Calculations on triclinic C₂H₈Cl₂N₄Se₂Zn [#2] with HSE06+D3 (remark: doubtful) yield a reciprocal of the direction-averaged inverse hole effective mass of 4.166 m_e.

With vdW-DF, we obtain for cubic CH₄ [#217] (at 1 GPa) (remark: doubtful) a reciprocal of the direction-averaged inverse hole effective mass of 1.957 m_e.

Calculations on rhombohedral Cd₄PbS₅ [#160] with DFT-PBEsol yield a reciprocal of the direction-averaged inverse hole effective mass of 1.052 m_e.

With MS2, we obtain for tetragonal AlAuSiSe₄ [#82] a reciprocal of the direction-averaged inverse hole effective mass of 1.062 m_e.

Calculations on orthorhombic CdLaCsS₃ [#63] with DFT (r2SCAN) (remark: doubtful) yield a reciprocal of the direction-averaged inverse hole effective mass of 1.196 m_e.

Calculations on monoclinic Zn₃Cd₃S₂Se₄ [#6] (+1.6% biaxial strain in the (001) plane, other dimensions held) with DFT (r2SCAN) yield a reciprocal of the direction-averaged inverse hole effective mass of 0.335 m_e, an E_strain of 4.749 meV atom⁻¹ and a ⟨σ_∥⟩ (tension positive) of 2.065 GPa.

Calculations on monoclinic La₃Ca₃As₂PS₃ [#8] with DFT (r2SCAN) yield a reciprocal of the direction-averaged inverse hole effective mass of 0.675 m_e.

With r2SCAN+D3(BJ), we obtain for hexagonal ordered GaSe₀.₇₅S₀.₂₅ [#186] a reciprocal of the direction-averaged inverse hole effective mass of 0.357 m_e.

Calculations on monoclinic HfLi₂K₂S₄ [#12] with MGGAC (remark: doubtful) yield a reciprocal of the direction-averaged inverse hole effective mass of 0.847 m_e.

Calculations on orthorhombic C₄H₆N₂S₂Sn [#59] with r2SCAN+rVV10+SOC (remark: doubtful) yield a reciprocal of the direction-averaged inverse hole effective mass of 4.567 m_e.

With DFT-PBEsol, we obtain for trigonal NaCsFrSb [#164] (remark: doubtful) a reciprocal of the direction-averaged inverse hole effective mass of 2.300 m_e.

Calculations on hexagonal SnSSe [#186] with DFT (r2SCAN) yield a reciprocal of the direction-averaged inverse hole effective mass of 0.705 m_e.

Calculations on cubic TiBaO₃ (-2.4% biaxial strain in the (001) plane, other dimensions held) with DFT (LDA) (remark: doubtful) yield a reciprocal of the direction-averaged inverse hole effective mass of 1.103 m_e.

Calculations on tetragonal ordered AlP₀.₂Sb₀.₈ [#82] (at 1.5 GPa) with SCAN yield a reciprocal of the direction-averaged inverse hole effective mass of 0.259 m_e.

Calculations on Zn2MoO4 [C2/c] (+2.4% uniaxial strain along [010], other dimensions held) with DFT (r2SCAN) yield a reciprocal of the direction-averaged inverse hole effective mass of 0.389 m_e, an E_strain of 1.951 meV atom⁻¹ and a uniaxial stress σ (positive in tension) of 2.280 GPa.

Calculations on rhombohedral Zn₃HgBe₃S₇ [#160] with DFT-PBEsol yield a reciprocal of the direction-averaged inverse hole effective mass of 0.723 m_e.

Calculations on trigonal Sn₂ZrS₆ [#162] with rev-vdW-DF2 yield a reciprocal of the direction-averaged inverse hole effective mass of 0.572 m_e, a modulus of rigidity (Hill average) of 17.95 GPa, a polycrystalline Young's modulus (Hill) of 45.37 GPa, an elastic stiffness c11 of 105.2 GPa and an elastic stiffness c12 of 34.22 GPa.

With DFT-PBEsol, we obtain for Mg4P2ClI [R-3m] a reciprocal of the direction-averaged inverse hole effective mass of 0.369 m_e.

Calculations on monoclinic Al₂GaIn₃As₅P [#8] with MS0 yield a reciprocal of the direction-averaged inverse hole effective mass of 0.161 m_e and a 50th-percentile optical transition energy of 4.246 eV.

Calculations on rhombohedral Be₄HgSSe₄ [#160] with DFT-PBEsol yield a reciprocal of the direction-averaged inverse hole effective mass of 0.416 m_e.

Calculations on trigonal Zn₇BaO₈ [#156] with hybrid DFT (HSE06) (remark: doubtful) yield a reciprocal of the direction-averaged inverse hole effective mass of 3.411 m_e.

With DFT-PBEsol, we obtain for ilmenite-type ZnGeO₃ (+3% shear strain between [1-100] and [0001]) (remark: doubtful) a reciprocal of the direction-averaged inverse hole effective mass of 2.240 m_e.

Calculations on orthorhombic AgH₂OCl [#51] (+2% biaxial strain in the (001) plane, other dimensions held) with DFT (r2SCAN) (remark: doubtful) yield a reciprocal of the direction-averaged inverse hole effective mass of 1.071 m_e.

Calculations on orthorhombic Ge₂H₆O₂S [#63] (-0.75% uniaxial strain along [010]) with rVV10 (remark: doubtful) yield a reciprocal of the direction-averaged inverse hole effective mass of 1.182 m_e.

Calculations on triclinic tetrathiafulvalene (C₆H₄S₄) with DFT (LDA) yield a reciprocal of the direction-averaged inverse hole effective mass of 2.592 m_e.

Calculations on Al4SSe5 [C2/m] with DFT (r2SCAN) yield a reciprocal of the direction-averaged inverse hole effective mass of 0.806 m_e.

Calculations on tetragonal AgLiB₂S₄ [#82] with DFT-PBEsol yield a reciprocal of the direction-averaged inverse hole effective mass of 0.985 m_e.

Calculations on orthorhombic Bi₂TeO₆ [#64] with r2SCAN+rVV10 yield a reciprocal of the direction-averaged inverse hole effective mass of 2.702 m_e and a 50th-percentile optical transition energy of 7.272 eV.

With AM05, we obtain for monoclinic ZnNaRbTe₂ [#15] a reciprocal of the direction-averaged inverse hole effective mass of 0.848 m_e.

With DFT (r2SCAN), we obtain for tetragonal NiFr₂H₄ [#139] (remark: doubtful) a reciprocal of the direction-averaged inverse hole effective mass of 7.207 m_e.

With DFT-PBEsol, we obtain for 3R-CuLaO₂ (-3% biaxial strain in the (11-20) plane) (remark: doubtful) a reciprocal of the direction-averaged inverse hole effective mass of 1.838 m_e.

Calculations on orthorhombic CdPbSe₂ [#26] with MN15-L yield a reciprocal of the direction-averaged inverse hole effective mass of 0.617 m_e.